DFT results

| compound | case | method | remark | result |
|---|---|---|---|---|
| antiparallel bilayer of HfSe2 with its upper layer shifted 5/12 of the cell's long diagonal from AbC CbA stacking | at +4% biaxial strain, sites lettered from the bottom, anions in capitals, AbC AcB is at 1/3 | r²SCAN+rVV10 | not checked against measurements | ΔE vs. AbC AcB stacking 7.99 meV per unit cell; distance from the top atomic plane of the lower layer to the bottom atomic plane of the upper layer 3.257 Å; potential step ΔV (upper minus lower vacuum) 22.1 mV |
| midpoint configuration between AbC AcB and AbC BaC in antiparallel-stacked bilayer HfS<sub>2</sub> | ε<sub>xx</sub> = ε<sub>yy</sub> = +4%, atomic planes listed from the bottom, A/B/C for anions and a/b/c for cations | rev-vdW-DF2 | not checked against measurements; sensitive to the choice of valence shells | ΔE vs. AbC AcB stacking 12.93 meV per unit cell; distance from the top atomic plane of the lower layer to the bottom atomic plane of the upper layer 3.125 Å |
| an antiparallel bilayer of SnS2 in AbC CbA stacking | at +2% biaxial strain, sites lettered from the bottom, anions in capitals | r²SCAN+rVV10 | not checked against measurements | ΔE vs. AbC AcB stacking 80.97 meV per unit cell; distance from the top atomic plane of the lower layer to the bottom atomic plane of the upper layer 3.811 Å |
| SnS<sub>2</sub> (top)/ZrS<sub>2</sub> (bottom) bilayer with antiparallel alignment and AbC BaC stacking | stacking written from the bottom layer up, anion sites capitalized, lattice mismatch fully accommodated by strain | optB86b-vdW | not checked against measurements; sensitive to the choice of valence shells | ΔE vs. AbC AcB stacking 13.60 meV per unit cell; distance from the top atomic plane of the lower layer to the bottom atomic plane of the upper layer 3.021 Å |
| SnSe<sub>2</sub> (top)/ZrSe<sub>2</sub> (bottom) bilayer with antiparallel alignment and AbC BaC stacking | stacking written from the bottom layer up, anion sites capitalized, lattice mismatch fully accommodated by strain | HSE06-D3(BJ) on r²SCAN+rVV10 geometries | not checked against measurements; sensitive to the layer spacing, which this method didn't relax | ΔE vs. AbC AcB stacking 20.47 meV per unit cell |
| midpoint configuration between AbC AcB and AbC BaC in antiparallel-stacked bilayer PtS<sub>2</sub> | ε<sub>xx</sub> = ε<sub>yy</sub> = -4%, atomic planes listed from the bottom, A/B/C for anions and a/b/c for cations | DFT (LDA) | not checked against measurements | ΔE vs. AbC AcB stacking 23.24 meV per unit cell; distance from the top atomic plane of the lower layer to the bottom atomic plane of the upper layer 2.938 Å |
| an antiparallel bilayer of PtSe2 on HfSe2 with its upper layer shifted 5/12 of the cell's long diagonal from AbC CbA stacking | sites lettered from the bottom, anions in capitals, strained to a common lattice, AbC AcB is at 1/3 | r²SCAN+rVV10 | not checked against measurements | ΔE vs. AbC AcB stacking 11.41 meV per unit cell; distance from the top atomic plane of the lower layer to the bottom atomic plane of the upper layer 3.176 Å; potential step ΔV (upper minus lower vacuum) -28.6 mV |
| an antiparallel bilayer of PtSe2 on HfS2 with its upper layer shifted 7/12 of the cell's long diagonal from AbC CbA stacking | sites lettered from the bottom, anions in capitals, strained to a common lattice, AbC AcB is at 1/3 | r²SCAN+rVV10 | not checked against measurements | ΔE vs. AbC AcB stacking 19.92 meV per unit cell; distance from the top atomic plane of the lower layer to the bottom atomic plane of the upper layer 3.210 Å; potential step ΔV (upper minus lower vacuum) -72.4 mV |
| antiparallel bilayer of PtSe2 on SnS2 in AbC CbA stacking | stacking written from the bottom layer up, anion sites capitalized, lattice mismatch fully accommodated by strain | DFT (LDA) | not checked against measurements; rough, as the gap is nearly or fully closed | ΔE vs. AbC AcB stacking 88.26 meV per unit cell; distance from the top atomic plane of the lower layer to the bottom atomic plane of the upper layer 3.604 Å; potential step ΔV (upper minus lower vacuum) -25.4 mV |
| an antiparallel bilayer of SnSe2 in AbC CbA stacking | at +4% biaxial strain, sites lettered from the bottom, anions in capitals | DFT (LDA) | not checked against measurements | ΔE vs. AbC AcB stacking 168.26 meV per unit cell; distance from the top atomic plane of the lower layer to the bottom atomic plane of the upper layer 3.757 Å |
| an antiparallel bilayer of ZrSe2 midway between AbC AcB and AbC BaC stacking | at -2% biaxial strain, sites lettered from the bottom, anions in capitals | r²SCAN+rVV10 | not checked against measurements | ΔE vs. AbC AcB stacking 12.59 meV per unit cell; distance from the top atomic plane of the lower layer to the bottom atomic plane of the upper layer 3.240 Å |
| SnSe<sub>2</sub> (top)/HfSe<sub>2</sub> (bottom) bilayer with antiparallel alignment and AbC BaC stacking | stacking written from the bottom layer up, anion sites capitalized, lattice mismatch fully accommodated by strain | optB86b-vdW | not checked against measurements; sensitive to the choice of valence shells | ΔE vs. AbC AcB stacking 10.88 meV per unit cell; distance from the top atomic plane of the lower layer to the bottom atomic plane of the upper layer 3.124 Å |